Relaxed structures from a DFT study of these cases:
- N on O's site with added H near the interface of amorphous Al2O3 on amorphous InGaZn4O7
- N on O's site near the interface of amorphous Al2O3 on amorphous InGaZn4O7

They can include metastable forms and reference structures, such as a clean host or a free molecule. Learned potentials proposed many of the starting structures, and made any amorphous part.

A periodic cell (Al52Ga11HIn11NO154Zn44, charge +2), relaxed in r2SCAN:
274
Lattice="11 0 0 0 11 0 0 0 25.5228" pbc="T T T"
O 2.188 0.323 0.036
Al 3.63 1.356 0.063
Zn 3.581 4.398 0.05
Zn 0.562 1.334 0.199
O 5.534 3.907 0.173
O 8.566 7.756 0.182
Al 10.691 4.585 0.366
Zn 2.273 6.958 0.363
Zn 10.528 7.908 0.426
Zn 5.1 8.645 0.389
Ga 6.656 0.508 0.509
O 7.005 9.734 0.595
In 7.562 5.823 0.656
O 3.218 8.837 0.796
Zn 8.628 2.321 1.41
O 3.004 5.601 1.452
O 6.028 7.207 1.453
O 3.972 1.878 1.722
O 10.431 1.567 1.839
O 6.89 1.375 2.118
O 7.771 4.003 2.065
O 0.881 7.611 2.097
In 7.761 8.465 2.128
O 10.854 4.484 2.163
In 5.718 3.202 2.267
Zn 4.476 6.514 2.386
Zn 1.364 5.713 2.584
O 8.727 6.631 2.603
Zn 2.375 8.888 2.622
Zn 10.723 10.904 2.778
O 9.555 9.374 2.978
Ga 3.06 0.956 3.053
O 1.683 10.675 3.06
Zn 0.336 2.781 3.173
O 4.881 4.871 3.341
Zn 10.484 7.666 3.511
In 8.956 4.826 3.639
O 3.814 7.907 3.633
O 6.975 9.612 3.678
Zn 6.336 0.62 3.835
O 2.164 2.424 3.824
O 4.415 10.98 3.833
O 5.522 2.486 4.381
Zn 5.28 8.956 4.424
O 1.959 5.478 4.46
Ga 8.686 10.017 4.619
O 10.201 3.365 4.727
In 3.422 3.857 4.656
O 10.312 0.176 4.8
Zn 5.745 5.764 4.842
O 0.952 8.381 4.849
O 9.961 6.32 5.07
Zn 2.631 7.31 5.088
Zn 1.083 10.338 5.13
O 7.57 5.022 5.277
O 7.713 0.459 5.371
O 6.362 7.394 5.59
Zn 4.322 0.547 5.693
In 0.384 4.833 5.755
O 8.923 8.661 5.85
Zn 9.45 1.579 5.909
Ga 8.144 6.863 5.923
In 6.471 3.244 6.148
O 4.664 4.638 6.095
O 2.467 0.24 6.178
O 5.097 9.773 6.192
In 10.78 7.963 6.584
O 1.842 3.583 6.655
O 3.319 7.748 6.853
Zn 6.675 10.8 6.902
O 5.428 1.458 7.046
Zn 1.529 1.656 6.98
O 8.21 2.471 7.142
Zn 5.381 8.182 7.253
O 0.605 6.18 7.435
Zn 2.815 9.614 7.411
O 0.809 9.473 7.506
O 10.715 1.492 7.57
O 8.732 6.86 7.75
Zn 4.692 5.096 7.968
O 6.283 4.039 8.199
Zn 2.369 6.801 8.223
O 6.732 9.552 8.395
Zn 9.735 2.874 8.547
Ga 1.989 3.831 8.512
O 5.613 6.739 8.505
Zn 4.24 1.193 8.561
Zn 0.057 10.846 8.608
Zn 7 2.331 8.77
Zn 7.32 5.616 8.844
O 2.566 2.109 8.879
Zn 10.255 5.731 8.919
O 3.869 10.3 8.919
O 3.135 5.118 9.118
In 8.369 8.492 9.152
O 8.809 4.468 9.341
O 0.408 4.008 9.408
O 9.53 10.136 9.664
O 5.697 1.382 9.918
O 2.38 7.713 9.867
O 8.57 2.028 10.044
Zn 5.699 10.231 10.043
O 10.415 7.145 10.247
O 1.163 10.966 10.239
O 7.522 7.059 10.405
Zn 5.521 7.274 10.362
In 2.84 9.61 10.674
Ga 8.573 0.363 10.797
In 2.145 1.699 10.963
Ga 1.064 7.256 11.032
Ga 8.416 3.659 11.098
Zn 3.472 5.1 11.193
O 4.774 8.852 11.214
O 6.591 3.897 11.294
O 7.205 10.301 11.281
Ga 5.413 2.453 11.387
Zn 0.395 4.387 11.363
Zn 10.808 9.983 11.382
O 3.708 3.178 11.504
Zn 8.958 6.915 11.727
O 3.426 0.294 11.849
O 9.594 4.928 11.833
O 4.93 6.163 11.903
O 1.693 5.766 12.036
O 1.188 8.791 12.045
O 9.77 0.382 12.182
O 0.727 2.656 12.159
O 9.36 8.611 12.65
O 8.458 2.595 12.829
Zn 6.387 5.24 12.773
Zn 4.761 7.885 12.93
Zn 7.726 9.599 13.004
O 5.655 1.542 13.071
Ga 10.186 1.957 13.122
Al 4.127 0.526 13.421
O 7.961 6.2 13.592
Zn 10.98 8.582 13.673
Zn 9.621 5.23 13.785
Al 1.926 6.045 13.955
O 3.095 7.432 13.957
Ga 7.116 2.44 14.093
Zn 1.592 2.64 14.125
Zn 4.345 3.283 14.06
O 6.334 8.328 14.095
O 2.707 4.428 14.227
O 0.169 6.657 14.177
O 3.264 1.698 14.332
N 6.136 4.07 14.306
O 4.214 9.964 14.345
O 0.24 1.197 14.377
O 10.491 3.683 14.384
O 7.213 10.645 14.584
O 1.24 9.571 14.825
Al 7.559 7.304 14.962
Al 2.861 8.885 14.955
H 4.184 6.391 15.194
Al 5.798 9.778 15.253
Al 0.363 10.955 15.538
O 7.838 1.897 15.744
O 9.067 7.759 15.834
O 1.749 5.995 15.938
O 9.703 10.38 15.922
Al 8.136 0.187 15.958
O 4.282 5.785 15.951
Al 0.112 6.726 16.014
Al 10.728 3.739 16.103
Al 2.817 4.455 16.121
Al 5.991 4.753 16.062
O 1.463 3.219 16.241
O 4.592 3.362 16.207
O 6.702 6.413 16.193
O 5.332 0.182 16.539
O 10.113 5.385 16.585
O 3.168 8.357 16.611
O 6.42 8.93 16.694
O 0.899 0.498 17.042
O 7.455 4.174 16.998
Al 9.704 8.946 16.973
Al 4.834 1.805 17.095
O 0.313 8.186 17.062
O 9.857 2.842 17.273
Al 1.595 1.964 17.529
Al 7.968 2.503 17.526
Al 3.472 6.54 17.484
Al 8.629 5.334 17.611
O 7.743 0.068 17.715
Al 6.425 7.465 17.788
O 3.281 1.541 17.913
O 3.051 4.771 17.88
Al 1.88 8.665 17.854
Al 6.091 10.272 17.983
O 6.161 2.364 18.177
O 5.03 6.513 18.401
O 7.799 6.598 18.532
O 2.384 7.214 18.662
O 9.454 9.44 18.662
O 2.231 10.051 18.838
O 1.109 2.945 18.909
O 8.764 1.926 19.132
Al 10.206 3.063 19.137
O 5.931 8.815 19.051
O 9.217 4.59 19.151
O 5.103 0.159 19.324
Al 8.939 0.16 19.255
Al 3.341 0.363 19.254
Al 2.511 4.194 19.468
Al 5.757 3.106 19.716
O 3.949 3.127 20.069
O 6.472 4.704 20.052
O 1.143 5.288 20.079
Al 5.2 5.936 20.084
O 0.716 8.428 20.136
Al 9.986 8.531 20.07
Al 8.186 5.633 20.181
O 10.674 0.261 20.252
Al 2.006 6.97 20.368
Al 1.185 10.158 20.427
O 9.304 7.027 20.47
O 3.572 5.592 20.625
Al 5.026 8.657 20.576
O 7.748 10.797 20.558
O 2.447 0.447 20.788
Al 6.107 0.362 20.888
O 10.564 3.014 20.957
O 3.295 8.35 20.989
O 5.899 2.088 21.145
O 5.858 7.172 21.18
Al 0.593 4.35 21.44
Al 10.755 1.415 21.691
O 9.531 9.204 21.661
O 5.287 9.995 21.665
Al 4.236 2.656 21.838
O 8.391 5.555 22.043
O 2.221 3.751 22.056
O 1.832 6.642 22.157
Al 9.033 7.308 22.205
Al 8.399 10.485 22.237
O 0.95 10.09 22.356
O 9.235 1.126 22.524
Al 3.298 5.345 22.518
Al 2.359 0.332 22.586
O 3.967 1.163 22.767
O 4.726 4.102 22.806
Al 2.975 8.085 22.766
O 6.832 0.337 22.987
O 1.074 1.62 22.963
O 10.808 4.806 22.978
O 7.632 7.953 23.008
Al 5.977 7.233 23.088
O 4.215 6.844 23.159
O 10.441 7.501 23.291
O 7.563 3.388 23.401
Al 8.973 4.579 23.353
Al 10.617 9.326 23.381
Al 5.067 10.58 23.396
O 3.254 9.864 23.504
Al 7.903 1.668 23.551
Al 0.822 6.359 23.674
Al 1.658 3.269 23.795
O 8.961 9.957 23.91
Al 6.049 4.227 23.996
O 2.293 5.098 24.101
O 5.757 8.88 24.104
O 6.537 5.893 24.212
O 1.942 7.875 24.241
Al 7.702 8.894 24.565
O 3.039 2.741 24.772
Al 2.127 9.58 25.033
O 5.056 0.424 25.093
O 0.411 3.168 25.132
O 9.084 4.737 25.138
O 0.302 9.556 25.095
O 8.027 1.481 25.277
O 0.354 6.15 25.445

A periodic cell (Al52Ga11HIn11NO154Zn44, charge +2), relaxed in HSE06:
274
Lattice="11 0 0 0 11 0 0 0 25.5228" pbc="T T T"
O 2.217 0.34 0.014
Al 3.659 1.367 0.046
Zn 3.628 4.417 0.034
Zn 0.595 1.356 0.205
O 5.578 3.923 0.151
O 8.595 7.772 0.171
Al 10.736 4.602 0.339
Zn 2.278 6.998 0.367
Zn 10.555 7.92 0.388
Zn 5.128 8.658 0.368
Ga 6.683 0.517 0.497
In 7.609 5.839 0.643
O 7.037 9.748 0.58
O 3.239 8.856 0.775
Zn 8.654 2.326 1.403
O 3.033 5.626 1.423
O 6.057 7.215 1.413
O 3.997 1.893 1.701
O 10.456 1.573 1.834
O 6.908 1.384 2.104
O 7.8 4.012 2.052
O 10.898 4.5 2.12
O 0.895 7.62 2.067
In 7.768 8.466 2.118
In 5.758 3.214 2.248
Zn 4.5 6.545 2.36
Zn 1.393 5.72 2.558
O 8.727 6.622 2.57
Zn 2.379 8.913 2.61
Zn 10.708 10.921 2.811
Ga 3.075 0.975 3.031
O 9.541 9.376 2.983
O 1.691 10.703 3.05
Zn 0.35 2.822 3.158
O 4.921 4.895 3.294
Zn 10.489 7.681 3.48
In 8.944 4.846 3.644
O 3.813 7.915 3.615
O 6.967 9.571 3.665
O 4.426 0.015 3.817
Zn 6.344 0.635 3.829
O 2.194 2.456 3.796
O 5.531 2.538 4.367
O 1.963 5.466 4.443
Zn 5.263 8.982 4.437
In 3.472 3.883 4.564
Ga 8.655 9.989 4.632
O 10.213 3.423 4.688
O 10.281 0.163 4.814
Zn 5.765 5.756 4.835
O 0.959 8.394 4.808
O 9.959 6.34 5.059
Zn 2.634 7.301 5.067
Zn 1.069 10.352 5.132
O 7.578 5.028 5.287
O 7.663 0.406 5.378
O 6.36 7.391 5.59
Zn 4.288 0.564 5.673
In 0.38 4.865 5.739
Zn 9.391 1.551 5.932
O 8.925 8.641 5.877
Ga 8.13 6.861 5.953
O 4.625 4.658 6.06
O 2.429 0.303 6.174
In 6.431 3.25 6.172
O 4.967 9.748 6.218
In 10.8 7.977 6.527
O 1.749 3.617 6.716
Zn 1.454 1.703 6.948
O 3.241 7.685 6.858
Zn 6.59 10.758 6.888
O 5.388 1.456 7.041
O 8.168 2.485 7.146
Zn 5.352 8.107 7.225
Zn 2.887 9.616 7.313
O 0.497 6.198 7.46
O 0.832 9.465 7.454
O 10.675 1.49 7.606
O 8.615 6.823 7.802
Zn 4.603 5.116 7.941
O 6.162 4.013 8.207
Zn 2.256 6.857 8.259
O 6.738 9.548 8.394
Zn 4.172 1.224 8.535
Ga 1.883 3.865 8.55
Zn 0.013 10.8 8.537
Zn 9.639 2.861 8.559
O 5.523 6.729 8.563
Zn 6.93 2.327 8.758
Zn 7.222 5.585 8.837
Zn 10.116 5.729 8.937
O 3.831 10.325 8.904
O 2.552 2.194 8.976
O 3.041 5.157 9.132
In 8.292 8.454 9.204
O 0.31 4.041 9.445
O 8.692 4.422 9.417
O 9.522 10.089 9.665
O 5.63 1.352 9.916
O 2.193 7.777 9.917
Zn 5.654 10.209 9.976
O 8.492 1.98 10.096
O 1.164 10.991 10.166
O 10.236 7.116 10.339
Zn 5.447 7.286 10.39
O 7.426 7.053 10.499
In 2.808 9.637 10.608
Ga 8.522 0.289 10.76
In 2.07 1.715 10.983
Ga 8.329 3.591 11.145
Zn 3.366 5.145 11.136
Ga 0.897 7.286 11.074
O 4.68 8.861 11.221
O 7.19 10.176 11.211
Zn 10.879 10.165 11.334
Ga 5.365 2.349 11.406
O 6.513 3.807 11.439
Zn 0.281 4.361 11.401
O 3.689 3.197 11.621
Zn 8.842 6.857 11.808
O 3.228 0.26 11.916
O 9.476 4.86 11.909
O 1.585 5.779 12.01
O 4.812 6.149 11.959
O 0.871 8.773 12.134
O 9.623 0.26 12.24
O 0.596 2.592 12.158
Zn 6.348 5.299 12.658
Zn 4.678 7.926 12.949
O 5.57 1.342 12.996
O 8.316 2.5 12.954
Zn 7.55 9.648 12.993
Ga 10.054 1.872 13.173
O 8.848 8.214 13.319
Al 4 0.509 13.455
Zn 4.072 3.4 13.65
Zn 10.735 8.542 13.731
Zn 9.507 5.087 13.849
O 7.738 5.864 13.793
Al 1.809 6.109 13.905
O 2.997 7.468 13.916
O 6.251 8.37 14.127
Ga 6.966 2.066 14.18
Zn 1.466 2.558 14.167
O 2.559 4.495 14.215
O 0.052 6.588 14.166
O 0.167 1.072 14.346
O 3.208 1.763 14.321
O 10.438 3.561 14.421
O 4.129 9.983 14.421
O 7.133 10.783 14.591
N 5.761 3.583 14.699
Al 7.709 7.375 14.788
O 1.132 9.485 14.882
Al 2.779 8.861 14.987
H 4.214 6.33 15.142
Al 5.76 9.782 15.279
Al 0.307 10.901 15.573
O 7.841 1.844 15.86
O 4.292 5.721 15.892
O 1.694 6.12 15.914
O 9.184 7.645 15.945
O 5.039 3.275 16.023
Al 0.007 6.777 16.01
O 9.643 10.326 15.989
Al 8.072 0.127 16.073
Al 10.693 3.703 16.122
Al 2.622 4.609 16.056
Al 6.136 4.883 16.061
O 6.74 6.545 16.12
O 1.439 3.247 16.221
O 5.37 0.162 16.579
O 10.172 5.34 16.614
O 3.199 8.333 16.621
O 6.584 9.021 16.696
O 0.932 0.538 16.999
O 7.544 4.236 16.976
Al 4.97 1.793 17.107
Al 9.723 8.912 17.06
O 0.335 8.179 17.151
O 9.879 2.82 17.322
Al 1.654 1.983 17.49
Al 3.553 6.549 17.459
Al 8.01 2.539 17.565
Al 8.712 5.367 17.64
Al 6.497 7.492 17.733
O 7.748 0.083 17.83
O 3.088 4.751 17.779
O 3.364 1.596 17.854
Al 1.912 8.635 17.905
Al 6.127 10.277 18.035
O 6.216 2.427 18.215
O 5.124 6.464 18.327
O 7.851 6.627 18.523
O 2.491 7.193 18.673
O 9.467 9.457 18.713
O 2.288 10.082 18.802
O 1.169 2.948 18.878
O 5.886 8.796 19.01
Al 3.388 0.404 19.223
O 8.79 1.952 19.184
Al 10.249 3.062 19.154
O 9.269 4.607 19.172
O 5.145 0.193 19.335
Al 8.959 0.182 19.3
Al 2.554 4.19 19.392
Al 5.797 3.147 19.752
O 3.985 3.164 20.041
O 6.529 4.739 20.061
O 1.228 5.273 20.062
Al 5.268 5.975 20.053
O 0.788 8.452 20.084
Al 10.055 8.551 20.09
O 10.712 0.276 20.245
Al 8.237 5.657 20.191
Al 2.106 6.952 20.368
Al 1.238 10.185 20.401
O 9.348 7.054 20.472
O 3.646 5.629 20.606
Al 5.052 8.683 20.578
O 7.768 10.802 20.589
O 2.488 0.477 20.755
Al 6.14 0.402 20.93
O 10.648 3.012 20.948
O 3.331 8.368 20.987
O 5.906 2.124 21.164
O 5.907 7.209 21.159
Al 0.685 4.34 21.43
Al 10.802 1.414 21.692
O 9.592 9.227 21.671
O 5.312 10.019 21.661
Al 4.214 2.698 21.836
O 2.313 3.736 22.048
O 8.449 5.576 22.041
O 1.887 6.637 22.137
Al 9.077 7.322 22.208
Al 8.437 10.493 22.249
O 0.993 10.117 22.324
O 9.276 1.137 22.522
Al 3.363 5.364 22.509
Al 2.398 0.35 22.562
O 3.992 1.182 22.751
O 4.775 4.127 22.797
Al 3.022 8.1 22.758
O 1.119 1.636 22.947
O 6.862 0.362 22.972
O 10.872 4.802 22.951
O 7.676 7.98 22.994
O 4.267 6.865 23.14
Al 6.025 7.254 23.075
Al 9.032 4.591 23.342
O 10.496 7.51 23.269
O 7.619 3.407 23.387
Al 10.662 9.338 23.357
Al 5.094 10.595 23.392
Al 7.94 1.686 23.541
O 3.288 9.88 23.487
Al 0.878 6.364 23.653
Al 1.703 3.283 23.789
O 8.999 9.968 23.907
Al 6.101 4.246 23.982
O 2.339 5.108 24.073
O 5.796 8.897 24.085
O 6.586 5.912 24.194
O 1.985 7.887 24.212
Al 7.737 8.909 24.562
O 3.078 2.757 24.763
Al 2.162 9.599 25.009
O 5.084 0.433 25.081
O 0.45 3.182 25.11
O 9.13 4.76 25.118
O 0.344 9.563 25.058
O 8.044 1.496 25.263
O 0.395 6.163 25.41

A periodic cell (Al52Ga11HIn11NO154Zn44, charge +2), relaxed in HSE06:
274
Lattice="11 0 0 0 11 0 0 0 25.5228" pbc="T T T"
O 2.196 0.316 0.015
Al 3.636 1.345 0.044
Zn 3.596 4.391 0.035
Zn 0.57 1.332 0.174
O 5.538 3.882 0.153
O 8.577 7.763 0.177
Al 10.712 4.583 0.334
Zn 2.272 6.964 0.339
Zn 10.538 7.907 0.384
Zn 5.112 8.646 0.368
Ga 6.659 0.503 0.5
In 7.592 5.835 0.649
O 7.018 9.734 0.575
O 3.221 8.834 0.766
Zn 8.63 2.312 1.396
O 3.011 5.612 1.421
O 6.035 7.208 1.424
O 3.978 1.861 1.704
O 10.44 1.564 1.817
O 7.781 4 2.045
O 6.884 1.368 2.108
O 10.878 4.48 2.12
O 0.877 7.606 2.086
In 7.753 8.459 2.112
In 5.74 3.2 2.236
Zn 4.472 6.538 2.359
Zn 1.373 5.705 2.55
O 8.697 6.61 2.577
Zn 2.368 8.898 2.58
Zn 10.677 10.907 2.768
Ga 3.067 0.964 3.042
O 9.53 9.363 2.973
O 1.675 10.689 3.037
Zn 0.336 2.795 3.15
O 4.882 4.876 3.273
Zn 10.47 7.67 3.485
In 8.939 4.822 3.627
O 3.796 7.921 3.614
O 6.96 9.592 3.642
O 2.175 2.432 3.812
O 4.39 0.014 3.879
Zn 6.304 0.656 3.856
O 5.532 2.553 4.352
O 1.954 5.453 4.438
Zn 5.28 8.968 4.415
In 3.462 3.857 4.574
Ga 8.637 10.002 4.613
O 10.201 3.401 4.684
O 10.269 0.167 4.787
Zn 5.767 5.703 4.788
O 0.921 8.404 4.846
O 9.945 6.332 5.047
Zn 2.59 7.305 5.038
Zn 1.062 10.361 5.035
O 7.576 5.003 5.274
O 7.663 0.426 5.37
O 6.337 7.352 5.525
In 0.378 4.832 5.722
Zn 4.219 0.424 5.766
Zn 9.378 1.542 5.93
Ga 8.114 6.85 5.893
O 8.886 8.648 5.858
O 4.618 4.654 6.06
O 2.347 0.186 6.243
In 6.412 3.231 6.17
O 5.103 9.713 6.224
In 10.753 7.955 6.54
O 1.734 3.556 6.708
O 3.18 7.72 6.835
Zn 6.624 10.792 6.912
O 5.336 1.453 7.035
Zn 1.42 1.649 6.988
Zn 5.203 8.014 7.107
O 8.15 2.476 7.152
O 0.515 6.155 7.416
Zn 2.675 9.569 7.478
O 10.633 1.445 7.633
O 8.634 6.84 7.743
O 0.699 9.331 7.689
Zn 4.619 5.108 7.947
O 6.179 4.027 8.209
Zn 2.245 6.807 8.238
Ga 1.886 3.83 8.541
O 5.547 6.767 8.52
Zn 4.15 1.222 8.553
Zn 9.63 2.868 8.555
O 6.855 9.819 8.56
Zn 10.958 10.803 8.651
Zn 6.92 2.324 8.757
Zn 7.241 5.612 8.806
Zn 10.177 5.705 8.907
O 3.77 10.328 8.925
O 2.516 2.154 8.988
O 3.054 5.117 9.106
In 8.311 8.477 9.065
O 0.315 4.011 9.441
O 8.71 4.472 9.395
O 9.421 10.099 9.794
O 5.61 1.405 9.938
O 2.413 7.707 9.897
Zn 5.597 10.266 9.977
O 8.468 2.05 10.099
O 10.417 7.119 10.22
Zn 5.463 7.357 10.349
O 1.096 10.972 10.253
O 7.477 7.146 10.441
In 2.789 9.634 10.691
Ga 8.572 0.403 10.836
In 2.027 1.695 11.005
Ga 1.048 7.278 11.014
Ga 8.349 3.672 11.139
Zn 3.405 5.191 11.132
O 4.764 8.939 11.234
Ga 5.362 2.468 11.395
Zn 0.32 4.412 11.398
Zn 10.764 10.01 11.418
O 6.539 3.906 11.463
O 3.7 3.256 11.628
O 7.065 10.594 11.58
Zn 8.998 6.953 11.658
O 3.307 0.317 11.885
O 9.505 4.947 11.881
O 4.869 6.218 11.914
O 1.64 5.789 12.011
O 1.146 8.81 12.018
H 6.533 0.262 12.097
O 9.729 0.418 12.235
O 0.652 2.678 12.191
Zn 6.452 5.467 12.63
O 9.363 8.604 12.663
O 5.674 1.341 12.944
O 8.348 2.585 12.942
Zn 4.699 7.937 12.97
Ga 10.11 2.001 13.206
Zn 7.832 9.575 13.165
Al 4.062 0.535 13.434
Zn 4.095 3.478 13.66
O 7.842 6.127 13.737
Zn 0.016 8.604 13.675
Zn 9.559 5.246 13.826
O 2.97 7.555 13.849
Al 1.883 6.138 13.943
O 6.365 8.382 14.114
Ga 7.025 2.206 14.189
Zn 1.543 2.616 14.189
O 2.556 4.494 14.211
O 0.102 6.675 14.152
O 3.276 1.784 14.291
O 0.195 1.192 14.403
O 10.415 3.675 14.411
O 4.215 9.991 14.376
O 7.216 10.73 14.635
N 5.765 3.586 14.707
O 1.233 9.602 14.861
Al 7.54 7.33 15.027
Al 2.851 8.893 14.98
Al 5.804 9.783 15.289
Al 0.363 10.978 15.585
O 9.104 7.769 15.848
O 7.863 1.871 15.856
O 1.691 6.111 15.903
O 5.075 3.149 15.996
O 4.279 5.602 16.017
Al 0.039 6.791 15.991
O 9.71 10.389 15.992
Al 8.139 0.171 16.072
Al 10.712 3.779 16.112
Al 2.706 4.637 16.079
O 1.451 3.29 16.227
Al 5.929 4.861 16.171
O 6.697 6.459 16.25
O 5.38 0.117 16.576
O 10.105 5.418 16.589
O 3.218 8.368 16.61
O 6.508 8.923 16.706
O 0.949 0.587 17.036
O 7.451 4.226 17.024
Al 9.725 8.949 17.023
Al 4.979 1.735 17.118
O 0.33 8.201 17.087
O 9.864 2.913 17.304
Al 1.672 2.037 17.503
Al 3.586 6.484 17.46
Al 8.001 2.574 17.565
Al 8.658 5.334 17.65
O 7.755 0.001 17.799
Al 6.462 7.46 17.828
O 3.369 1.582 17.86
O 3.014 4.713 17.865
Al 1.933 8.618 17.857
Al 6.126 10.227 18.024
O 6.215 2.372 18.239
O 5.096 6.468 18.435
O 7.845 6.608 18.567
O 2.478 7.177 18.647
O 9.481 9.422 18.704
O 2.257 10.051 18.799
O 1.145 2.927 18.919
O 8.814 1.905 19.122
Al 10.245 3.052 19.145
O 5.93 8.786 19.063
Al 3.36 0.371 19.21
O 9.231 4.576 19.183
Al 8.961 0.144 19.285
O 5.123 0.153 19.314
Al 2.525 4.18 19.462
Al 5.775 3.112 19.759
O 3.969 3.129 20.078
O 6.503 4.7 20.092
O 1.174 5.275 20.078
Al 5.232 5.925 20.12
O 0.768 8.418 20.105
Al 10.038 8.51 20.091
Al 8.216 5.631 20.207
O 10.695 0.248 20.255
Al 2.062 6.945 20.35
Al 1.217 10.155 20.395
O 9.355 7.009 20.496
O 3.6 5.587 20.637
Al 5.039 8.646 20.593
O 7.76 10.793 20.576
O 2.476 0.439 20.754
Al 6.119 0.362 20.893
O 10.598 3.002 20.958
O 3.318 8.337 20.985
O 5.901 2.08 21.169
O 5.88 7.173 21.198
Al 0.622 4.342 21.437
Al 10.777 1.4 21.687
O 9.558 9.199 21.665
O 5.297 9.998 21.659
Al 4.228 2.656 21.848
O 2.247 3.735 22.051
O 8.4 5.561 22.058
O 1.855 6.63 22.141
Al 9.051 7.304 22.219
Al 8.418 10.479 22.243
O 0.975 10.084 22.328
O 9.253 1.121 22.523
Al 3.315 5.34 22.518
Al 2.377 0.321 22.557
O 3.97 1.156 22.763
O 4.741 4.096 22.81
Al 2.992 8.073 22.753
O 1.096 1.606 22.945
O 6.849 0.328 22.986
O 10.822 4.804 22.961
O 7.651 7.952 23.013
Al 5.995 7.229 23.098
O 4.232 6.837 23.161
O 10.463 7.499 23.287
O 7.586 3.384 23.397
Al 8.992 4.575 23.351
Al 10.641 9.322 23.358
Al 5.078 10.574 23.389
Al 7.916 1.662 23.542
O 3.269 9.855 23.484
Al 0.842 6.351 23.652
Al 1.673 3.259 23.781
O 8.984 9.952 23.904
Al 6.069 4.221 23.993
O 2.303 5.09 24.085
O 5.77 8.877 24.087
O 6.551 5.886 24.219
O 1.952 7.874 24.212
Al 7.719 8.899 24.56
O 3.038 2.733 24.77
Al 2.14 9.58 25
O 5.062 0.413 25.083
O 0.413 3.162 25.096
O 9.101 4.745 25.127
O 0.321 9.555 25.066
O 8.025 1.476 25.266
O 0.371 6.149 25.42
